First-principles data

Crystal  Space group  System  Method  Remark  Result
Ta3Fe3S8  R-3m  on the lattice of Ru3Fe3S8  DFT-PBE  doubtful  density of states within about 0.4 eV of the Fermi level 0.690 states/eV per atom; spin polarisation near the Fermi level -29.72 %; largest spin moment on one atom 1.865 μB
NbW₃SSe₇  P3m1  +2% uniaxial strain along [1-100], other dimensions held  DFT-PBE  -  density of states within about 0.4 eV of the Fermi level 0.208 states/eV per atom
Nb₅C₆  P6₃/mcm  -  DFT-PBEsol  -  density of states within about 0.4 eV of the Fermi level 0.326 states/eV per atom
vanadium(IV) oxide(R)  -  spins alternating (001) planes  LDA+U  -  density of states within about 0.4 eV of the Fermi level 0.188 states/eV per atom; largest spin moment on one atom 0.927 μB
C14 TiZn₂  P6₃/mmc  -1.5% biaxial strain in the (0001) plane  BLYP  -  density of states within about 0.4 eV of the Fermi level 1.148 states/eV per atom; energy relative to the unstrained cell 4.566 meV/atom; mean in-plane stress, positive in tension -3.599 GPa
W₂TiMoSe₈  Pmm2  at 0.5 GPa  GFN1-xTB (tight binding)  -  density of states within about 0.4 eV of the Fermi level 0.405 states/eV per atom
Zr₃TiZn₈  R3m  -  DFT (LDA)  -  density of states within about 0.4 eV of the Fermi level 1.013 states/eV per atom
Ti₃MoS₂Se₆  P3m1  on the lattice of W3MoS2Se6  rSCAN  -  density of states within about 0.4 eV of the Fermi level 0.275 states/eV per atom
HfVN₂  P4/mmm  spins alternating (100) planes  DFT-PBEsol  -  density of states within about 0.4 eV of the Fermi level 0.564 states/eV per atom; largest spin moment on one atom 1.344 μB; energy relative to the ferromagnetic start -32.76 meV per V atom
Ni8Ge3Si5  Pm  -2.25% biaxial strain in the (001) plane, other dimensions held  DFT-PBEsol  -  density of states within about 0.4 eV of the Fermi level 0.276 states/eV per atom; energy relative to the unstrained cell 17.44 meV/atom; mean in-plane stress, positive in tension -10.63 GPa
VNb₃S₄Se₄  P-3m1  -1% biaxial strain in the (0001) plane  PBE+D3(BJ)  -  density of states within about 0.4 eV of the Fermi level 0.530 states/eV per atom; spin polarisation near the Fermi level 1.40 %; energy relative to the unstrained cell 2.275 meV/atom; mean in-plane stress, positive in tension -1.817 GPa
TaNbMo2S8  Imm2  +2% biaxial strain in the (010) plane, other dimensions held  rev-vdW-DF2  doubtful  density of states within about 0.4 eV of the Fermi level 0.350 states/eV per atom
EuBi₃  P4/mmm  +1.5% biaxial strain in the (001) plane  DFT-PBEsol  -  density of states within about 0.4 eV of the Fermi level 1.137 states/eV per atom; largest spin moment on one atom 6.801 μB
Zr8CN7  C2/m  -  DFT-r2SCAN  -  density of states within about 0.4 eV of the Fermi level 0.301 states/eV per atom
W2HfVS8  Pmm2  -  vdW-DF-cx  -  density of states within about 0.4 eV of the Fermi level 0.472 states/eV per atom
Co₄Hf₄Si₇  I4/mmm  -3% biaxial strain in the (001) plane  DFT-PBE  -  density of states within about 0.4 eV of the Fermi level 0.476 states/eV per atom; energy relative to the unstrained cell 36.83 meV/atom; mean in-plane stress, positive in tension -14.68 GPa